Computed values

compound & system & theory & remark & molecular adsorption energy (negative if bound) [eV] \\
\hline
OH-terminated amorphous SiO2 (4.1 OH nm⁻²) & Mo(CO)6 adsorbed, supercell area of 1.45 nm² & optB88-vdW//r2SCAN+rVV10 & not checked against measurements; one patch of a glass that a learned potential made; the slab has a lower form & -0.95 \\
wurtzite CoO(0001) with 5.7 bridging OH per nm² (a model of native cobalt oxide) & bis(ethylcyclopentadienyl)ruthenium adsorbed on a full inhibitor layer of butanethiol (bound by BuSH + OH* → C4H9S* + H2O; 5.7 per nm²), less one molecule per cell,, supercell area of 1.40 nm² & optB88-vdW//r2SCAN+rVV10 & not checked against measurements; this method nearly closes the oxide's gap & -0.81 \\
bare TiN(100) slab & HfCl4 adsorbed on a full inhibitor layer of bis(dimethylamino)dimethylsilane (bound by SiMe2(NMe2)2 → SiC4H12N* + C2H6N*; 1.1 per nm²), supercell area of 1.78 nm² & r2SCAN+rVV10 & not checked against measurements; its electronic state is in doubt & -3.01 \\
bare W(110) & MoO2Cl2 adsorbed on a full inhibitor layer of aniline (bound by aniline → C6H6N* + ½ H2; 2.0 per nm²), less one molecule per cell,, 1.48 nm² cell & rev-vdW-DF2//r2SCAN+rVV10 & not checked against measurements & -4.49 \\
a-Si3N4 with an areal density of 4.3 per nm² for NH2 and 4.3 per nm² for NH & Si3H8 adsorbed, supercell area of 1.16 nm² & r2SCAN+rVV10 & not checked against measurements; one patch of a glass that a learned potential made; the slab has a lower form & -0.60 \\
clean (111) facet of Cu & tetrakis(ethylmethylamido)hafnium adsorbed on a full inhibitor layer of 3-hexyne (bound by hexyne → C6H9* + ½ H2; 2.7 per nm²), less one molecule per cell,, supercell area of 1.48 nm² & r2SCAN+rVV10 & not checked against measurements & -1.08 \\
hydroxylated monoclinic HfO2(-111), with 2.3 terminal OH and 2.3 bridging OH per nm² & HfCl4 adsorbed, 1.31 nm² cell & HSE06-D3(BJ)//r2SCAN+rVV10 & not checked against measurements & -3.24 \\
clean (0001) facet of Ru & (cyclopentadienyl)tris(dimethylamido)hafnium adsorbed on a full inhibitor layer of butylphosphonic acid (bound by BuPO3H2 → PC4H10O3* + ½ H2; 5.7 per nm²), supercell area of 1.57 nm² & rev-vdW-DF2//r2SCAN+rVV10 & not checked against measurements; the reference layer relaxed to a lower form & -0.57 \\
OH-terminated amorphous Al2O3 (7.2 OH nm⁻²) & MoO2Cl2 adsorbed on a full inhibitor layer of hexafluoroacetylacetone (enol) (bound by Hhfac + OH* → C5HO2F6* + H2O; 2.7 per nm²), less one molecule per cell,, supercell area of 1.11 nm² & ωB97M-V//r2SCAN+rVV10 & not checked against measurements; one patch of a glass that a learned potential made; the slab has a lower form & -0.74 \\
bare (100)-oriented Si0.5Ge0.5 surface reconstructed into a p(2×2) pattern of tilted dimers & AsH3 adsorbed, supercell area of 1.22 nm² & r2SCAN+rVV10 & not checked against measurements; one random arrangement of the alloy & -0.98 \\
clean (110) facet of Mo & bis(ethylbenzene)molybdenum adsorbed on a full inhibitor layer of 3-hexyne (bound by hexyne → C6H9* + ½ H2; 3.3 per nm²), supercell area of 1.54 nm² & rev-vdW-DF2//r2SCAN+rVV10 & not checked against measurements; a structure isn't fully relaxed & -0.73 \\
OH-terminated amorphous Ta2O5 (4.7 OH nm⁻²) & bis(ethylcyclopentadienyl)ruthenium adsorbed on a full inhibitor layer of ethanol (bound by EtOH + OH* → C2H5O* + H2O; 4.7 per nm²), supercell area of 1.27 nm² & HSE06-D3(BJ)//r2SCAN+rVV10 & not checked against measurements; one patch of a glass that a learned potential made; the slab has a lower form & -0.69 \\
hydroxylated m-ZrO2(-111) with 4.5 × 10¹⁴ bridging OH/cm² & H2O adsorbed on a full inhibitor layer of 3-hexyne (bound by hexyne + H* → C6H11*; 3.0 per nm²), supercell area of 1.33 nm² & HSE06-D3(BJ)//r2SCAN+rVV10 & r2SCAN+rVV10 missed its lab check on layers' densities and losses & -1.19 \\
disordered RuO2 layer on Ru(0001), with 3.8 OH per nm² (a model of ruthenium's native oxide) & acetic acid adsorbed, 1.57 nm² cell & r2SCAN+rVV10 & not checked against measurements; one patch of a glass that a learned potential made & -1.51 \\
clean (111) facet of Pt & tetrakis(dimethylamido)hafnium adsorbed on a full inhibitor layer of 3-hexyne (bound by hexyne → C6H9* + ½ H2; 3.0 per nm²), supercell area of 1.67 nm² & rev-vdW-DF2//r2SCAN+rVV10 & not checked against measurements & -0.66 \\
bare TiSi2(001) in the C54 phase & MoCl5 adsorbed on a full inhibitor layer of acetic acid (bound by AcOH → C2H3O2* + H*; 3.2 per nm²), less one molecule per cell,, supercell area of 1.57 nm² & optB88-vdW//r2SCAN+rVV10 & not checked against measurements; the slab has a lower form & -3.85 \\